{"compound": "tetragonal Na2HI", "space_group": "P4/mmm", "method": "LDA", "remark": "doubtful: the cell and its end members may not have kept one structure", "formation energy referenced to the Fm-3m phases of NaI and NaH [meV/atom]": 213.6}
{"compound": "cubic Na4HI3", "space_group": "Pm-3m", "method": "LDA", "remark": "doubtful: the cell and its end members may not have kept one structure", "formation energy referenced to the Fm-3m phases of NaI and NaH [meV/atom]": 122.8}